Simulation summary

Sc$_{2}$InN$_{3}$ (scandium indium nitride) in Pmmn, orthorhombic was studied in PET-OMAD-S (machine-learned potential), where its volume equals 11.6 Å^3/atom. Within HSE06, a Pb-on-Pd substitution (Pb$_{\mathrm{Pd}}$) (next to 10 Pd and 4 Te) in Pd$_{13}$Te$_{3}$ (palladium telluride) in Fd-3m, cubic (1 in 26) is found to have a DOS near E$_{F}$ (about ±0.4 eV) of 0.429 states/eV per atom. Within r²SCAN+rVV10, 1T-PdSe$_{2}$ is found to have a DOS near E$_{F}$ (about ±0.2 eV) of 0.378 states/eV per atom and an average Fermi velocity of 4.991 10⁵ m/s. Within HSE06, the (11-20) surface of CoPtNiSi3 in R3m (5.6 Å film) (remark: doubtful: the cells may differ in a second way, such as a distortion that only some of them made, so their differences needn't come from the stated change) is found to have a work function Φ of 4.91 eV. The (110) facet of PdTl$_{2}$F$_{6}$ (palladium thallium fluoride) in Fm-3m, cubic (12.1 Å film) was studied in HSE06, where its calculated bandgap equals 3.77 eV. An In-on-Ga substitution (In$_{\mathrm{Ga}}$) (site 3 of 3) in AlAsGa$_{5}$N$_{5}$ in P3, trigonal (20% In) was studied in r²SCAN, where its lattice parameter along the a axis equals 5.815 Å, its unit-cell parameter c equals 5.477 Å, its average distance from the impurity site to the 4 nearest atoms equals 2.198 Å and its ΔV$_{atom}$/V$_{atom}$ equals 4.965 %. Within WC, Sr$_{3}$As$_{2}$ (strontium arsenide) in P-3m1, trigonal is found to have an electron effective mass m* of 0.15 m_0. The (100) surface of LuCuCoP2 in I-4m2 (3.8 Å film) was studied in PBEsol, where its surface formation energy equals 1.44 J m-2. Within HSEsol, a (10-10)-oriented Ge$_{2}$O$_{6}$Zr surface in P-31m, trigonal (12.7 Å film) is found to have a calculated E$_{g}$ (direct) of 4.642 eV. a (10-10)-oriented As$_{2}$In$_{3}$P surface in P-3m1, trigonal (10.2 Å film) was studied in PBEsol, where its work function Φ equals 4.57 eV. Within HSE06, Pd$_{6}$CuAs (palladium copper arsenide) in I4/mmm, tetragonal is found to have a calculated bandgap of 0.00 eV. Within PET-MAD-S 1.6 (machine-learned potential), CsKAc2Cl8 in Imma is found to have a volume of 32.8 Å^3/atom. Within vdW-DF3-opt2, the (100) surface of ZrZn2Sb in I-4m2 (7.9 Å film) (remark: doubtful: it includes the strain energy of another functional's geometry) is found to have a surface formation energy of 1.35 J m-2. a (001)-oriented IrPTe surface in P2$_{1}$/c, monoclinic (6.0 Å film) was studied in HSE06, where its calculated bandgap equals 0.00 eV. Within PET-OMat-S+D3(BJ) (machine-learned potential), P$_{10}$Si$_{7}$Sr in P1, triclinic is found to have a G$_{Hill}$ of 38.67 GPa, a VRH Young's modulus of 94.66 GPa and a Voigt-Reuss-Hill Poisson ratio ν$_{VRH}$ of 0.224. Within PBEsol, Ta substituting for Nb (site 2 of 2) in Zr3Nb2MoN6 in P3m1 (1 in 8) is found to have a substitutional energy of 0.06 eV.